- brookite-structured TiO2(110) with a Cu(001) overlayer: r²SCAN+rVV10 with HSE06 band edges n-type SBH 0.381 eV
- Al(110)/monolayer WSSe (S side down) contact: r²SCAN+rVV10 with HSE06 band edges (remark: this method failed a lab check: a barrier's change between two contacts, against spectra) n-type SBH 0.277 eV, p-type SBH 1.65 eV
- cubic NiAl(111)/orthorhombic TaVO5(010) interface: r²SCAN+rVV10 with HSE06 band edges (remark: this method failed a lab check: a barrier's change between two metals on one substrate) n-type SBH 0.0292 eV, p-type SBH 3.47 eV
- Pb(111)/monolayer WSSe (Se side down) contact: r²SCAN+rVV10 with HSE06 band edges (remark: this method failed a lab check: a barrier's change between two contacts, against spectra) n-type SBH 0.748 eV, p-type SBH 1.18 eV
- orthorhombic Mo2C(101)/hexagonal MoTe2(0001) interface: r²SCAN+rVV10 with HSE06 band edges (remark: this method failed a lab check: a barrier's change between two metals on one substrate) n-type SBH 0.315 eV, p-type SBH 0.894 eV
- P4/mmm TiAl(101) on Fm-3m RbCl(110), fit 4: r²SCAN+rVV10 with HSE06 band edges (remark: this method failed a lab check: a barrier's change between two metals on one substrate) n-type SBH 1.19 eV, p-type SBH 5.10 eV
- As(01-12)/monolayer α-In2Se3 (octahedral In down) contact: r²SCAN+rVV10 with HSE06 band edges (remark: this method failed a lab check: a barrier's change between two contacts, against spectra) n-type SBH -0.321 eV, p-type SBH 1.86 eV
- δ-NbN(100)/tetragonal Zr3GeO8(001) interface: r²SCAN+rVV10 with HSE06 band edges (remark: this method failed a lab check: a barrier's change between two metals on one substrate) n-type SBH 1.61 eV, p-type SBH 4.11 eV
- fcc Ag(111)/rhombohedral Ga2O3(0001) interface: r²SCAN+rVV10 with HSE06 band edges (remark: this method failed a lab check: a barrier's change between two metals on one substrate) n-type SBH 1.75 eV, p-type SBH 2.88 eV
- Fm-3m ThN(100) on C2/m Lu2Si2O7(110): r²SCAN+rVV10 with HSE06 band edges (remark: this method failed a lab check: a barrier's change between two metals on one substrate) n-type SBH 1.15 eV, p-type SBH 5.57 eV
- fcc Au(110)/β-ThCl4(101) interface: r²SCAN+rVV10 with HSE06 band edges (remark: this method failed a lab check: a barrier's change between two metals on one substrate) n-type SBH 1.77 eV, p-type SBH 3.30 eV
- trigonal ZrTe2(0001)/anti-bixbyite Mg3P2(110) interface: r²SCAN+rVV10 with HSE06 band edges (remark: this method failed a lab check: a barrier's change between two metals on one substrate) n-type SBH 1.32 eV, p-type SBH 0.911 eV
- Ag(001) on HfO2(101) (tetragonal zirconia structure): r²SCAN+rVV10 with HSE06 band edges n-type SBH 1.95 eV
- baddeleyite-structured HfO2(−111) with a Cu(111) overlayer: r²SCAN+rVV10 with HSE06 band edges n-type SBH 2.09 eV
- Cmcm HfSi2(001) on R-3c LaAlO3(10-14): r²SCAN+rVV10 with HSE06 band edges (remark: this method failed a lab check: a barrier's change between two metals on one substrate) n-type SBH 1.18 eV, p-type SBH 4.06 eV
- bcc V(100)/cubic CdTe(100) interface: r²SCAN+rVV10 with HSE06 band edges (remark: this method failed a lab check: a barrier's change between two metals on one substrate) n-type SBH -0.138 eV, p-type SBH 1.43 eV; vs lab value: V on CdTe: Schottky barrier for holes = 1.07 eV
- rutile RuO2(110)/β-Lu2Si2O7(010) interface, lattice match 2: r²SCAN+rVV10 with HSE06 band edges (remark: this method failed a lab check: a barrier's change between two metals on one substrate) n-type SBH 5.63 eV, p-type SBH 1.10 eV
- tetragonal NbP(103)/orthorhombic Au2O3(100) interface: r²SCAN+rVV10 with HSE06 band edges (remark: this method failed a lab check: a barrier's change between two metals on one substrate) n-type SBH 0.727 eV, p-type SBH 1.77 eV
- I4/mcm Mo5Si3(110) on R-3m RbLaS2(10-11): r²SCAN+rVV10 with HSE06 band edges (remark: this method failed a lab check: a barrier's change between two metals on one substrate) n-type SBH 0.685 eV, p-type SBH 2.74 eV
- hexagonal VB2(10-11)/orthorhombic GeSe(100) interface: r²SCAN+rVV10 with HSE06 band edges (remark: this method failed a lab check: a barrier's change between two metals on one substrate) n-type SBH 0.192 eV, p-type SBH 1.14 eV
- 1T-PdTe2(0001)/orthorhombic HfGeTe4(010) interface: r²SCAN+rVV10 with HSE06 band edges (remark: this method failed a lab check: a barrier's change between two metals on one substrate) n-type SBH 0.645 eV, p-type SBH 0.00685 eV
- Fm-3m NdS(100) on Pnma LaYO3(100): r²SCAN+rVV10 with HSE06 band edges (remark: this method failed a lab check: a barrier's change between two metals on one substrate; 4f levels left out) n-type SBH 1.84 eV, p-type SBH 4.52 eV
- fcc Cu(100)/tetragonal NiF2(100) interface: r²SCAN+rVV10 with HSE06 band edges (remark: this method failed a lab check: a barrier's change between two metals on one substrate) n-type SBH 2.43 eV, p-type SBH 3.56 eV
- SnO2-terminated BaSnO3(001) with a Ru(0001) overlayer: r²SCAN+rVV10 with HSE06 band edges n-type SBH -0.113 eV
- Rh(111)/monolayer α-In2Se3 (tetrahedral In down) contact: r²SCAN+rVV10 with HSE06 band edges (remark: this method failed a lab check: a barrier's change between two contacts, against spectra) n-type SBH 0.540 eV, p-type SBH 0.998 eV
- P-6m2 WC(10-10) on R-3m KYS2(10-14), fit 2: r²SCAN+rVV10 with HSE06 band edges (remark: this method failed a lab check: a barrier's change between two metals on one substrate) n-type SBH 1.45 eV, p-type SBH 1.80 eV
- Pm-3m FeNi3(111) on R-3c Al2O3(0001): r²SCAN+rVV10 with HSE06 band edges (remark: this method failed a lab check: a barrier's change between two metals on one substrate) n-type SBH 4.98 eV, p-type SBH 3.22 eV
- fcc Pt(111)/α-SeO2(100) interface: r²SCAN+rVV10 with HSE06 band edges (remark: this method failed a lab check: a barrier's change between two metals on one substrate) n-type SBH 1.08 eV, p-type SBH 3.94 eV
- P-3m1 Ta2C(01-11) on I-4 InPS4(100): r²SCAN+rVV10 with HSE06 band edges (remark: this method failed a lab check: a barrier's change between two metals on one substrate) n-type SBH 1.63 eV, p-type SBH 1.83 eV
- cubic MgAg(110)/tetragonal Si3Ge(112) [diamond structure (110)] interface: r²SCAN+rVV10 with HSE06 band edges (remark: this method failed a lab check: a barrier's change between two metals on one substrate) n-type SBH 0.440 eV, p-type SBH 0.385 eV
- monolayer TiS3 on TiC(100): r²SCAN+rVV10 with HSE06 band edges (remark: this method failed a lab check: a barrier's change between two contacts, against spectra) n-type SBH 0.232 eV, p-type SBH 0.883 eV
- hexagonal Nb2GaC(0001)/apatite Ca5P3O12F(0001) interface: r²SCAN+rVV10 with HSE06 band edges (remark: this method failed a lab check: a barrier's change between two metals on one substrate) n-type SBH 3.22 eV, p-type SBH 4.32 eV